Computed values

Cu3Sn4 (C2/m); r2SCAN+rVV10 (remark: with most of the surface rearranged); crystal elongation from the Wulff construction 1.19; flatness of the minimum-surface-energy crystal shape 1.13; area fraction of the dominant facet family in the Wulff shape 19 %; average surface energy of the equilibrium crystal shape 0.773 J m-2; 5 nm particle formation energy 0.166 eV atom⁻¹; equilibrium morphology sphericity 0.94
Sc5Hf5Ge6 (Amm2); r²SCAN; crystal elongation from the Wulff construction 1.02; flatness of the minimum-surface-energy crystal shape 1.219; average surface energy of the equilibrium crystal shape 1.65 J m-2; 5 nm particle formation energy -0.557 eV atom⁻¹; equilibrium morphology sphericity 0.95
Ag2ZnSnS4 (silver zinc tin sulfide) (I-42m); r2SCAN+rVV10; crystal elongation from the Wulff construction 1; flatness of the minimum-surface-energy crystal shape 1.15; area fraction of the dominant facet family in the Wulff shape 19 %; average surface energy of the equilibrium crystal shape 0.61 J m-2; 5 nm particle formation energy -0.359 eV atom⁻¹; equilibrium morphology sphericity 0.96
chalcopyrite BeSnAs2 (I-42d); r2SCAN+rVV10; crystal elongation from the Wulff construction 1.018; flatness of the minimum-surface-energy crystal shape 1; area fraction of the dominant facet family in the Wulff shape 31 %; average surface energy of the equilibrium crystal shape 1.02 J m-2; 5 nm particle formation energy -0.082 eV atom⁻¹; equilibrium morphology sphericity 0.97
Ca2NiGe2 (C2/m); r2SCAN+rVV10; crystal elongation from the Wulff construction 1.22; flatness of the minimum-surface-energy crystal shape 1.18; area fraction of the dominant facet family in the Wulff shape 30 %; average surface energy of the equilibrium crystal shape 0.978 J m-2; 5 nm particle formation energy -0.483 eV atom⁻¹; equilibrium morphology sphericity 0.91
Cu2ZnSnTeSe3 (Cm); r2SCAN+rVV10; crystal elongation from the Wulff construction 1.02; flatness of the minimum-surface-energy crystal shape 1.14; area fraction of the dominant facet family in the Wulff shape 18 %; average surface energy of the equilibrium crystal shape 0.53 J m-2; 5 nm particle formation energy -0.293 eV atom⁻¹; equilibrium morphology sphericity 0.948
MoMn2P12 (C2/c); r2SCAN+rVV10; crystal elongation from the Wulff construction 1; flatness of the minimum-surface-energy crystal shape 1.13; area fraction of the dominant facet family in the Wulff shape 22 %; average surface energy of the equilibrium crystal shape 1.69 J m-2; 5 nm particle formation energy -0.188 eV atom⁻¹; equilibrium morphology sphericity 0.938
PtTe2 (P-3m1); r2SCAN+D4; crystal elongation from the Wulff construction 1; flatness of the minimum-surface-energy crystal shape 3.07; area fraction of the dominant facet family in the Wulff shape 43 %; average surface energy of the equilibrium crystal shape 0.44 J m-2; 5 nm particle formation energy -0.323 eV atom⁻¹; equilibrium morphology sphericity 0.76
Er2Tl3In3 (Pmmm); r2SCAN+rVV10; crystal elongation from the Wulff construction 1.02; flatness of the minimum-surface-energy crystal shape 1; average surface energy of the equilibrium crystal shape 0.89 J m-2; 5 nm particle formation energy -0.216 eV atom⁻¹; equilibrium morphology sphericity 0.94
ZnOsO4 (Cmmm); r²SCAN (remark: with most of the surface rearranged); crystal elongation from the Wulff construction 1.22; flatness of the minimum-surface-energy crystal shape 1.17; area fraction of the dominant facet family in the Wulff shape 71 %; average surface energy of the equilibrium crystal shape 0.795 J m-2; 5 nm particle formation energy -1.178 eV atom⁻¹; equilibrium morphology sphericity 0.87
Nb4AlC2 (Cmcm); r²SCAN; crystal elongation from the Wulff construction 1.01; flatness of the minimum-surface-energy crystal shape 1.065; area fraction of the dominant facet family in the Wulff shape 41 %; average surface energy of the equilibrium crystal shape 2.39 J m-2; 5 nm particle formation energy -0.278 eV atom⁻¹; equilibrium morphology sphericity 0.92
TiNbFe4 (P-3m1); r²SCAN; crystal elongation from the Wulff construction 1.02; flatness of the minimum-surface-energy crystal shape 1; area fraction of the dominant facet family in the Wulff shape 35 %; average surface energy of the equilibrium crystal shape 2.61 J m-2; 5 nm particle formation energy 0.158 eV atom⁻¹; equilibrium morphology sphericity 0.97
Ba2CaCu2HgO6 (Hg-1212) (P4/mmm); r²SCAN; crystal elongation from the Wulff construction 1.1; flatness of the minimum-surface-energy crystal shape 1; average surface energy of the equilibrium crystal shape 0.864 J m-2; 5 nm particle formation energy -1.779 eV atom⁻¹
AlTi2V2N3 (P63/mmc); r2SCAN+rVV10; crystal elongation from the Wulff construction 1.28; flatness of the minimum-surface-energy crystal shape 1; area fraction of the dominant facet family in the Wulff shape 46 %; average surface energy of the equilibrium crystal shape 2.398 J m-2; 5 nm particle formation energy -1.275 eV atom⁻¹; equilibrium morphology sphericity 0.94
LaUO4 (R-3m); r²SCAN; crystal elongation from the Wulff construction 1.68; flatness of the minimum-surface-energy crystal shape 1; area fraction of the dominant facet family in the Wulff shape 93 %; average surface energy of the equilibrium crystal shape 0.731 J m-2; 5 nm particle formation energy -3.656 eV atom⁻¹
wolframite-type ScTaO4 (P2/c); r²SCAN; crystal elongation from the Wulff construction 1.26; flatness of the minimum-surface-energy crystal shape 1.14; area fraction of the dominant facet family in the Wulff shape 31 %; average surface energy of the equilibrium crystal shape 1.262 J m-2; 5 nm particle formation energy -3.370 eV atom⁻¹; equilibrium morphology sphericity 0.93
Cu2NiO3 (Pmmn); r²SCAN; crystal elongation from the Wulff construction 1.03; flatness of the minimum-surface-energy crystal shape 1.59; average surface energy of the equilibrium crystal shape 1.00 J m-2; 5 nm particle formation energy -0.770 eV atom⁻¹
MnPt4Zn3 (I4/mmm); r²SCAN; crystal elongation from the Wulff construction 1; flatness of the minimum-surface-energy crystal shape 1.09; average surface energy of the equilibrium crystal shape 1.61 J m-2; 5 nm particle formation energy -0.475 eV atom⁻¹
TiNb4C4 (I4/m); r²SCAN; crystal elongation from the Wulff construction 1; flatness of the minimum-surface-energy crystal shape 1.088; area fraction of the dominant facet family in the Wulff shape 60 %; average surface energy of the equilibrium crystal shape 2.04 J m-2; 5 nm particle formation energy -0.506 eV atom⁻¹; equilibrium morphology sphericity 0.83
ZrSnTe (P4/nmm); r2SCAN+rVV10; crystal elongation from the Wulff construction 1; flatness of the minimum-surface-energy crystal shape 1.61; area fraction of the dominant facet family in the Wulff shape 41 %; average surface energy of the equilibrium crystal shape 0.81 J m-2; 5 nm particle formation energy -0.660 eV atom⁻¹; equilibrium morphology sphericity 0.88
CuGa3As2Se2 (P-4m2); r2SCAN+rVV10; crystal elongation from the Wulff construction 1; flatness of the minimum-surface-energy crystal shape 1.68; area fraction of the dominant facet family in the Wulff shape 49 %; average surface energy of the equilibrium crystal shape 0.70 J m-2; 5 nm particle formation energy -0.364 eV atom⁻¹; equilibrium morphology sphericity 0.899
LuRhGe2 (Immm); r2SCAN+rVV10; crystal elongation from the Wulff construction 1.13; flatness of the minimum-surface-energy crystal shape 1.07; area fraction of the dominant facet family in the Wulff shape 20 %; average surface energy of the equilibrium crystal shape 1.58 J m-2; 5 nm particle formation energy -0.609 eV atom⁻¹; equilibrium morphology sphericity 0.95
Zr3NbC4 (R-3m); r²SCAN; crystal elongation from the Wulff construction 1; flatness of the minimum-surface-energy crystal shape 1; average surface energy of the equilibrium crystal shape 1.58 J m-2; 5 nm particle formation energy -0.735 eV atom⁻¹; equilibrium morphology sphericity 0.81
pyrochlore Y2V2O7; r²SCAN; crystal elongation from the Wulff construction 1; flatness of the minimum-surface-energy crystal shape 1; average surface energy of the equilibrium crystal shape 0.961 J m-2; 5 nm particle formation energy -3.156 eV atom⁻¹
Ag3Au4 (Immm); r2SCAN+rVV10; crystal elongation from the Wulff construction 1; flatness of the minimum-surface-energy crystal shape 1.01; average surface energy of the equilibrium crystal shape 1.282 J m-2; 5 nm particle formation energy 0.104 eV atom⁻¹; equilibrium morphology sphericity 0.94
RbGaSn3 (I4mm); r2SCAN+rVV10; crystal elongation from the Wulff construction 1.06; flatness of the minimum-surface-energy crystal shape 1; area fraction of the dominant facet family in the Wulff shape 38 %; average surface energy of the equilibrium crystal shape 0.50 J m-2; 5 nm particle formation energy -0.054 eV atom⁻¹; equilibrium morphology sphericity 0.95
Zn2SnGeP4 (I-4); r2SCAN+rVV10; crystal elongation from the Wulff construction 1.058; flatness of the minimum-surface-energy crystal shape 1; area fraction of the dominant facet family in the Wulff shape 24 %; average surface energy of the equilibrium crystal shape 1.04 J m-2; 5 nm particle formation energy -0.097 eV atom⁻¹; equilibrium morphology sphericity 0.97
Zr2ZnAl3 (R-3m); r²SCAN; crystal elongation from the Wulff construction 1.05; flatness of the minimum-surface-energy crystal shape 1; average surface energy of the equilibrium crystal shape 1.852 J m-2; 5 nm particle formation energy -0.336 eV atom⁻¹; equilibrium morphology sphericity 0.97
epsilon1-Cu3Ge (Pmmn); r²SCAN; crystal elongation from the Wulff construction 1.07; flatness of the minimum-surface-energy crystal shape 1; average surface energy of the equilibrium crystal shape 1.126 J m-2; 5 nm particle formation energy 0.126 eV atom⁻¹; equilibrium morphology sphericity 0.93
Sr5Al2F16 (Ccce); r2SCAN+rVV10; crystal elongation from the Wulff construction 1.01; flatness of the minimum-surface-energy crystal shape 1.13; average surface energy of the equilibrium crystal shape 0.76 J m-2; 5 nm particle formation energy -4.085 eV atom⁻¹; equilibrium morphology sphericity 0.936
Y4Ga2N (I4/mmm); r2SCAN+rVV10; crystal elongation from the Wulff construction 1; flatness of the minimum-surface-energy crystal shape 1.356; area fraction of the dominant facet family in the Wulff shape 30 %; average surface energy of the equilibrium crystal shape 1.23 J m-2; 5 nm particle formation energy -0.737 eV atom⁻¹; equilibrium morphology sphericity 0.93
HfTi3N (Pmn21); r²SCAN; crystal elongation from the Wulff construction 1.04; flatness of the minimum-surface-energy crystal shape 1.08; area fraction of the dominant facet family in the Wulff shape 38 %; average surface energy of the equilibrium crystal shape 2.255 J m-2; 5 nm particle formation energy -0.565 eV atom⁻¹; equilibrium morphology sphericity 0.95